{"formula": "amorphous In-Ga-Zn oxide (In:Ga:Zn = 1:3:2)", "case": "Zn atom (bonded to 4 O; 2.36 Å from the defect) at an O vacancy with one H 3.8 Å away (charge -1; as H on metal; the missing O was bonded to 3 Ga; the metals nearest to the vacant site are Ga at 1.4 Å, In at 2.1 Å, Zn at 2.4 Å, Ga at 3.3 Å and Ga at 3.4 Å)", "xc": "r²SCAN", "remark": "such values missed their lab check; a learned potential made the glass; metals trap two of the electrons, and in HSE06 such forms are almost never as stable as charge +1", "⁶⁷Zn quadrupole coupling constant (C_Q) [MHz]": -18.3, "electric field gradient asymmetry parameter": 0.54}
{"formula": "Si vacancy near the Al2O3/Si(001) interface", "case": "1.8 Å into the Si from interface 2, the lower (001) face of Si against Al2O3, at a site bonded to 4 Si", "xc": "HSE", "remark": "one site in one model; a metastable level; includes a wider rearrangement of the stack; not converged with the cell's size; this method missed its lab check", "ε(+2/+1) − E_VBM, Si [eV]": 0.45, "separation of the Si conduction-band bottom from the +2/+1 charge-state transition level, E_CBM − ε [eV]": 0.67, "ε(+2/+1) − E_VBM, a-Al2O3 [eV]": 3.88, "conduction band minimum of amorphous Al2O3 minus the (+2/+1) charge transition level [eV]": 1.56}
{"formula": "bixbyite In2O3", "sg": "Ia-3", "case": "complex formed by a Ga substitutional on In and a N substitutional on O, charge +3, spin 1, on the In site with 6 O at a mean 2.19 Å, about C1 symmetry, nucleus: In with 5 O at 2.09 to 2.17 Å, 2.87 Å from the atom with the most spin", "xc": "HSE", "remark": "the ground state is unsure", "indium-115 quadrupole coupling constant eQV_zz/h [MHz]": 237, "asymmetry parameter η": 0.23, "Voronoi atomic spin population ρ [electrons]": 0.009, "spin-up minus spin-down s occupation in the atom's PAW sphere [electrons]": -0.001, "site-projected net spin of p character (PAW sphere) [electrons]": 0.001, "d-projected spin magnetization within the atom's PAW sphere [electrons]": 0.004}
{"formula": "Σ9(221)[1-10] STGB in CsCl-type NiAl with Co substituted for Ni", "case": "1.35 solute atoms per nm²", "xc": "r²SCAN", "remark": "a lower structure may exist; the solute's site lies off the boundary plane", "minimum Co-Al internuclear distance [Å]": 2.41, "minimum Co-Ni internuclear distance [Å]": 2.64, "Bader charge of the Co solute [e]": -2.14, "extra boundary-normal displacement of the grains compared with the clean boundary (positive = expansion) [Å]": -0.01}
{"formula": "diamond cubic Si", "sg": "Fd-3m", "case": "complex formed by a substitutional Au atom and Cr at an interstitial site, charge +1, spin 1, about C3v symmetry, nucleus: Si with 4 Si at 2.34 to 2.35 Å, 4.82 Å from the atom with the most spin, mean of 3 alike", "xc": "r2SCAN on HSE06 geometries", "remark": "may be spin-contaminated; the isotropic part lacks core polarization", "isotropic HFCC of ²⁹Si [MHz]": -8.85, "anisotropic HF interaction constant b for ²⁹Si (defined by A∥ = a + 2b) [MHz]": 0.88}
{"formula": "a single Al adatom at a B step (with a triangular microfacet) of Ag(111)", "xc": "transition-state theory on RPBE with r2SCAN+rVV10's prefactor", "remark": "the same calculation in r2SCAN+rVV10 missed its lab check on barriers; the adatom is metastable, as it's lower once it enters or rearranges the surface", "interlayer mass-transport rate per path, hopping mechanism, downward, at 25 °C [s⁻¹]": 7.1e+06, "interlayer mass-transport rate per path, hopping mechanism, downward, at 100 °C [s⁻¹]": 9.7e+07, "interlayer mass-transport rate per path, hopping mechanism, downward, at 250 °C [s⁻¹]": 1.9e+09, "interlayer mass-transport rate per path, hopping mechanism, downward, at 400 °C [s⁻¹]": 1e+10}
{"formula": "beta-Ga2O3", "case": "complex formed by a Be substitutional on Ga and a Ti substitutional on Ga, in its lowest form at each charge", "xc": "HSE", "remark": "its two charges lie on unlike sites or axes; not checked against measurements", "donor level (+/0) above Ev [eV]": 0.67, "d(ET − EV)/dp, +1/0 level [meV/GPa]": -7, "d[EC − ε(+1/0)]/dP [meV/GPa]": 53}
{"formula": "vapor-phase ligand metathesis of TaH(CH3O)4 with SiH4 giving TaH2(CH3O)3 and SiH3OCH3", "xc": "PBE0-D3(BJ)//ωB97X-D3(BJ)", "remark": "not checked against measurements; the saddle lies below the separated products", "enthalpy barrier at 298 K with respect to the free reactants on the singlet potential energy surface [kJ/mol]": 31.0}
{"formula": "anatase TiO2", "sg": "I4_1/amd", "case": "Y substitutional on Ti, net spin 1 μB at charge 0 and 0 μB at charge -1", "xc": "DD-r2SCAN", "remark": "the same atoms are lower as another defect", "mass-weighted structural difference ΔQ = (Σ mi ΔR_i²)^½ between charge states 0 and -1 [amu^½ Å]": 2.99, "largest shift in atomic position between the relaxed 0 and -1 charge states [Å]": 0.25}
{"formula": "gas-phase dissociative electron attachment e⁻ + PtMe3(NH2) → PtMe2(NH2)⁻ + CH3", "xc": "ωB97M-V//ωB97X-D3(BJ)", "remark": "not checked against measurements", "Eth (thermochemical, 0 K) [eV]": -0.08}
{"formula": "Mg3CdTe4", "sg": "P-43m", "case": "Na on Mg's site, an ordered alloy, with the pure elements as reservoirs", "xc": "HSE", "remark": "a lower state may be missing; not checked against measurements", "defect formation energy at mid-gap [eV]": 0.93, "favored charge state for the Fermi level at the gap center [e]": -1, "formation energy (charge +1, Fermi level at VBM) [eV]": 1.54, "formation energy (charge -1, Fermi level at VBM) [eV]": 2.30}
{"formula": "rearranged form of bare β-Si3N4(0001)", "case": "one impact of a neutral 5 eV Cl atom, incident along the normal, aimed at a point 0.1 Å from the highest Si atom, on a line that passes 0.10 Å from Si 0.6 Å below the top and 1.66 Å from N at the top, slab at 0 K", "xc": "PBEsol on r2SCAN geometries", "remark": "not checked against measurements; one trajectory, not a mean", "lasting ΔE: relaxed slab with Cl and whatever it lost, at rest, minus pristine slab and free Cl [eV]": -1.59}
{"formula": "NiSi2", "sg": "Fm-3m", "case": "Ta on Si's site", "xc": "PBEsol on r2SCAN geometries", "remark": "not checked against measurements", "Ta impurity formation energy, referenced to bulk Ta and bulk Si [eV]": 0.98}
{"formula": "W_Hf point defect close to the interface of amorphous HfO2 on amorphous SiO2", "case": "0.3 Å into the amorphous HfO2 from interface 2, at a site bonded to 7 O", "xc": "HSE", "remark": "one site in one model; the glass itself may hold the carrier; includes a wider rearrangement of the stack; not converged with the cell's size; this method missed its lab check", "vertical defect level above the valence band edge of amorphous HfO2, charge state -3 to -4 [eV]": 6.23, "reorganization energy in the final charge state, q = -3 → -4 [eV]": 0.72, "vertical defect level above the valence band edge of amorphous HfO2, charge state -4 to -3 [eV]": 4.48, "reorganization energy in the final charge state, q = -4 → -3 [eV]": 1.02, "mass-weighted atomic displacement on charge capture or emission, ΔQ (-3/-4) [amu^½ Å]": 2.4}
{"formula": "HfO2 on In3GaZn2O8 (both amorphous)", "case": "In atom (bonded to 6 O at 2.03 to 2.36 Å; bonded to the added O; 0.9 Å into the amorphous In3GaZn2O8 from the interface) at interstitial O (charge -2; 0.7 Å into the amorphous HfO2 from the interface) in a stack", "xc": "r2SCAN ΔSCF on HSE06 geometries", "remark": "atoms' shifts narrowly missed their lab check; one small model of the interface; includes a wider rearrangement of the stack", "ΔBE(In 3d) vs. the interior mean of defect-free amorphous In3GaZn2O8 [eV]": -0.83}
{"formula": "amorphous Ga-Zn-O with Ga:Zn = 1:2", "case": "O atom (bonded to 4 Zn; to 3 Zn without the defect; 3.15 Å from the defect) at an O vacancy holding one H (charge +1; as H on metal; the missing O was bonded to 2 Ga and 1 Zn; nearest metals Ga at 2.1 Å, Zn at 2.3 Å, Ga at 2.4 Å, Ga at 3.0 Å and Zn at 3.2 Å)", "xc": "r²SCAN", "remark": "not checked against measurements; a learned potential made the glass; includes a lasting rearrangement of the glass; without the cell's charged background, about 0.2 eV higher per unit of positive charge; with the core hole its sign may differ", "initial-state ΔBE(O 1s) vs. the O mean in the defect-free film [eV]": 0.33, "defect-induced initial-state shift in the O 1s binding energy of the same atom [eV]": 0.86}
{"formula": "rutile SnO2", "sg": "P4_2/mnm", "case": "N substitutional on O, net spin 2 μB at charge +1 and 1 μB at charge 0", "xc": "DD-r2SCAN + one-dimensional multiphonon theory with HSE06 coupling", "remark": "one charge is never the lowest (negative U); other routes probably dominate; such values missed their lab check badly, and real capture can be far faster", "direct multiphonon electron capture cross-section at 300 K, charge state +1 [cm²]": 2.8e-19, "direct NMP hole capture cross section, 300 K, charge state 0 [cm²]": 1.9e-17}
{"formula": "hexagonal wurtzite CdSe (P6₃mc) containing 4.9×10²⁰ Ga per cm³ on Cd sites, 2.78% of them", "case": "periodic array of neutral dopants, at the undoped r2SCAN+rVV10 lattice, no spin-orbit coupling", "xc": "LAK on r2SCAN geometries", "remark": "the same calculation in HSE06 missed its lab check", "calculated doping-induced band gap change between the host-like band edges [eV]": -0.083}
{"formula": "a-SiO2 (4.1 F/nm²)", "case": "etch step (*O)SiF3 + HF(g) + H2O(g) → *OH + H2O(g) + SiF4(g) (HF breaking the last Si-O back bond, with H2O as the proton's relay; once the site has reacted with 1 HF), at the Si that starts bonded to F at 1.56, F at 1.57, F at 1.57 and O at 1.61 Å, whose 1.61 Å bond breaks, 1.45 nm² cell", "xc": "r2SCAN+rVV10", "remark": "one patch of a glass that a learned potential made; one site of one small amorphous model; the surface is metastable, as it has a lower form", "interatomic distance between the newly bonded O and H atoms in the product [Å]": 0.96}
{"formula": "amorphous In-Ga oxide (In:Ga = 1:5)", "case": "O atom (bonded to 3 Ga at 1.81 to 2.00 Å), defect-free, quenched sample 7", "xc": "HSE06 on r2SCAN geometries", "remark": "such values missed their lab check; a learned potential made the glass", "electric quadrupole coupling constant C_Q of the O-17 nucleus [MHz]": 5.18}
{"formula": "hydroxylated (0001) surface of α-Al2O3 with a bridging OH density of 15.3 nm⁻²", "case": "reaction O-H* + O-AlBr2* → (O)2AlBr* + HBr (later ligand exchange; following O-H* + AlBr3 → O-AlBr2* + HBr; the grafted Al is bonded to one O and two OH of the surface), 1.37 nm² cell", "xc": "rev-vdW-DF2//r2SCAN+rVV10", "remark": "not checked against measurements", "ΔE_rxn (separated products) [eV]": 0.71, "energy change of reaction up to the adsorbed products [eV]": 0.31, "energy needed to release the adsorbed product into the gas phase [eV]": 0.40}
{"formula": "V_N near the Si3N4/GaN(1-100) interface", "case": "0.5 Å into the GaN from interface 2, at a site bonded to 3 Ga + 1 Si", "xc": "HISS", "remark": "one site in one model; one charge is only metastable; the same calculation in HSE06 missed its lab check", "(-1/-2) charge transition level above the VBM of GaN [eV]": 4.79, "(-1/-3) charge transition level above the VBM of GaN [eV]": 4.68, "(-2/-3) charge transition level above the VBM of GaN [eV]": 4.56}
{"formula": "reaction Al(acac)Cl2* → AlCl2* + acac* on Al/Cu-terminated θ-CuAl2(101)", "case": "acac: acetylacetonate", "xc": "RPBE//rev-vdW-DF2", "remark": "DFT didn't follow the whole path; the reactant is unbound in this method, so this means little; the top lies below the separated reactants or products", "activation energy (Ea) relative to the adsorbed reactant state [eV]": -0.14}
{"formula": "transition state of the ligand-exchange reaction RuF5 + SiH3N(CH3)2 → Ru(N(CH3)2)F4 + SiH3F in the gas phase", "case": "quartet path", "xc": "ωB97X-D3(BJ)", "r_Si–F (forming bond) [Å]": 1.80, "Mayer's bond order for the nascent silicon-fluorine bond": 0.62}
{"formula": "In 3-mer on clean Ge(100) reconstructed p(2×2) with buckled dimers", "case": "unreacted with the surface", "xc": "rev-vdW-DF2", "remark": "the same calculation in r2SCAN+rVV10 missed its lab check; may include a change of the surface itself", "heaped or upright form energy, taken relative to the flat-lying form [eV]": 1.02}
{"formula": "a free-standing (001) film of 6 cation layers cut from antipolar orthorhombic (Pbca) Hf0.5Zr0.5O2", "case": "indexed on a 10.0 × 5.2 × 5.1 Å cell, Hf and Zr in alternate planes, with 2 × (O replaced by 2 F) on each face per 53 Å² cell", "xc": "r2SCAN on r2SCAN+rVV10 geometries", "remark": "not checked against measurements", "E_surf (mean of both faces, relative to the crystal and free HF and H2O at 0 K) [J/m2]": -0.05, "E_rel w.r.t. bulk monoclinic P21/c, HF(g) and H2O(g) at 0 K [meV per cation]": 28.8, "total energy of the corresponding bulk phase relative to the bulk m-phase (P21/c) [meV per cation]": 41.3, "magnitude of the vacuum-level step across the film [eV]": 0.01}
{"formula": "hydroxylated hexagonal La2O3(0001) (10.0 OH/nm²)", "case": "surface O atom (bonded to 5 La; 3.2 Å below the adsorbate-free surface's top heavy atom) beside the adsorbed product of the step O-H* + O-Hf(C5H5)(NMe2)2* → (O)2Hf(C5H5)(NMe2)* + HNMe2 (earlier: HfCp(NMe2)3 binds at O-H and loses NMe2 as HNMe2), coverage 0.83 per nm²", "xc": "r2SCAN ΔSCF on r2SCAN+rVV10 geometries", "remark": "its lab check passed, but had no case like this; one of several forms of this termination; the surface is metastable, as it has a lower form; the product may have lower forms; a little less sure, as it converged slowly", "BE(O 1s) relative to E_vac of the surface prior to adsorption (single-line experimental calibration) [eV]": 531.72}
{"formula": "wurtzite CdSe", "sg": "P6_3mc", "case": "Rh substitutional on Cd, in the growth that favours it most, with chemical potentials relative to the elements of 0 eV for Rh and -0.58 eV for Cd", "xc": "r2SCAN+rVV10 with HSE06 band edges", "remark": "not checked against measurements", "formation energy (charge +2, Fermi level at VBM) [eV]": 1.31, "formation energy (charge +1, Fermi level at VBM) [eV]": 1.38, "formation energy (charge 0, Fermi level at VBM) [eV]": 1.82, "formation energy (charge -1, Fermi level at VBM) [eV]": 3.65, "defect formation energy at mid-gap [eV]": 1.82}
{"formula": "the gas-phase ligand exchange SiCl(CH3)3 + SiCl(CH3)3 → SiCl2(CH3)2 + Si(CH3)4", "xc": "CCSD(T)//ωB97X-D3(BJ)", "remark": "not checked against measurements", "enthalpy of reaction at 298 K [kJ/mol]": 13.6}
{"formula": "gas-phase reaction Sn(CH3)4 + HBr → Sn(CH3)3Br + CH4", "xc": "CCSD(T)//ωB97X-D3(BJ)", "remark": "the same calculation in ωB97M-V missed its lab check on activation energies; its basis overbinds saddles with such heavy atoms, so the barrier is probably too low", "enthalpy barrier at 298 K with respect to the free reactants on the singlet potential energy surface [kJ/mol]": 80.7}
{"formula": "As substituting for one Ti atom at a depth of 3.8 Å in Si/Ti-terminated Ti5Si3(0001)", "xc": "rev-vdW-DF2", "z(As) − z(top atoms of clean surface) [Å]": -3.81, "As displacement from the ideal lattice site [Å]": 0.05, "d_min(As–Ti) [Å]": 2.47, "d_min(As–Si) [Å]": 2.67, "Bader net atomic charge Q(As) [e]": -0.63, "Δr_max (host atoms) [Å]": 0.14}
{"formula": "the reaction SiH3Cl* → SiH3* + Cl* on Si-terminated IrSi(011) (axes b < a < c) precovered with 5.1 F per nm²", "case": "1.57 nm² cell", "xc": "r2SCAN+rVV10//rev-vdW-DF2", "remark": "the same calculation in rev-vdW-DF2 missed its lab check on clean surfaces' barriers", "ETS − E(separately adsorbed products) [eV]": 2.63, "saddle-point energy with respect to the gaseous reactant [eV]": 0.98}